{"formula": "InGaZnO4 with an amorphous structure", "case": "H atom (neighbours Ga at 1.63 Å (which has 3 O), Zn at 1.85 Å (3 O); nearest O at 2.71 and 2.78 Å) at an O vacancy holding one H (charge +1; as H on metal; the missing O was bonded to 2 Ga and 1 Zn; nearest metals Ga at 1.8 Å, Zn at 2.0 Å, Ga at 2.8 Å, Zn at 3.2 Å and In at 3.3 Å)", "xc": "LAK on r2SCAN geometries", "remark": "such values missed their lab check, which had only other elements; a learned potential made the glass", "C_Q(²H) [MHz]": 0.071, "η (EFG)": 0.21}